Calculated properties

formula; case; method; remark; result
bare Ru(0001); "reaction CH3S* + H2O → MeSH + OH* at a full inhibitor layer of methanethiol (bound by MeSH → CH3S* + ½ H2; 6.3 per nm²), 1.57 nm² cell, gas at 10 Pa"; transition-state theory on r2SCAN+rVV10; "this method missed its lab check on layers' densities and losses; a higher saddle may lie on the way"; "Arrhenius activation energy referenced to the adsorbed state at 250 °C 1.05 eV; lg(A/s⁻¹) for the forward reaction of the adsorbed reactant, T = 250 °C 11.8; log10 of the forward rate constant from the adsorbed state (s⁻¹) at 250 °C 1.6; log kb (base 10, backward reaction, s⁻¹) at 250 °C 12.4; log10 of the fraction of impinging molecules that react at 250 °C -14.2"
methylated amorphous SiO2 (a model of SiOCH), with 2.8 Si-CH3 and 1.4 OH per nm², carrying the product of O-H* + Mo(MeCp)(CO)2(NO) → O-Mo(CO)2(NO)* + MeCpH; reaction Mo(CO)2(NO)* + H2 → Mo(CO)(NO)(H2)* + CO, 10 Pa gas pressure, 1.45 nm² cell; transition-state theory on HSE06-D3(BJ)//r2SCAN+rVV10; "not checked against measurements; a lower path may exist; one patch of a glass that a learned potential made; the slab may have a lower form"; "lg(r_net / s⁻¹) per site, competing pathways excluded, T = 150 °C -18.4; lg(r_net / s⁻¹) per site, competing pathways excluded, T = 250 °C -14.2; lg(r_net / s⁻¹) per site, competing pathways excluded, T = 350 °C -11.4; lg(r_net / s⁻¹) per site, competing pathways excluded, T = 450 °C -9.3"
OH-terminated monoclinic HfO2(-111) (2.3 terminal and 2.3 bridging OH nm⁻²); "reaction Ru(tmm)(CO)3 → RuC7H6O3* (in which the surface's O-H bond parts; Ru(tmm)(CO)3 = tricarbonyl(trimethylenemethane)ruthenium), in-plane cell area 1.31 nm²"; ωB97M-V//r2SCAN+rVV10; not checked against measurements; reaction energy to the adsorbed products, relative to the separated reactants -0.88 eV
clean TiN(100); "MoCl5 adsorbed on a full inhibitor layer of 1-octanethiol (bound by OctSH → C8H17S* + ½ H2; 5.6 per nm²), in-plane cell area 1.78 nm²"; transition-state theory on r2SCAN+rVV10; "not checked against measurements; with estimated vibrations"; log10 A (s⁻¹), molecular desorption, 400 °C 16.8
bare Cu(111); "reaction RuCpEt(CO)2 → Ru(C5H5)Et(CO)* + CO* (RuCpEt(CO)2 = dicarbonyl(cyclopentadienyl)(ethyl)ruthenium) at a full inhibitor layer of aniline (bound by aniline → C6H6N* + ½ H2; 5.4 per nm²), 1.48 nm² cell, gas at 10 Pa"; transition-state theory on r2SCAN+rVV10; "not checked against measurements; a structure isn't fully relaxed; a surface atom is drawn up, over an unknown barrier; from a constrained structure, not a true saddle; its electronic state is in doubt; the final products' energy is unknown; with estimated vibrations"; "lg(r_net / s⁻¹) per site, competing pathways excluded, T = 150 °C -33.1; lg(r_net / s⁻¹) per site, competing pathways excluded, T = 250 °C -27.2; lg(r_net / s⁻¹) per site, competing pathways excluded, T = 350 °C -23.1"
O-precovered W(110) (θ = 0.5 ML, threefold hollows, 2×1 structure); "reaction MoO2Cl2 → MoO2Cl* + Cl* at a full inhibitor layer of (dimethylamino)trimethylsilane (bound by SiMe3(NMe2) → SiC3H9* + C2H6N*; 1.2 per nm²), 10 Pa gas pressure, 1.70 nm² cell"; transition-state theory on rev-vdW-DF2//r2SCAN+rVV10; "not checked against measurements; an unconfirmed saddle; the product can fall back, so it assumes a further step that takes 1 s; with estimated vibrations"; "lg(r_net / s⁻¹) per site, competing pathways excluded, T = 250 °C 2.1; lg(r_net / s⁻¹) per site, competing pathways excluded, T = 400 °C -0.1; lg(r_net / s⁻¹) per site, competing pathways excluded, T = 550 °C -2.6"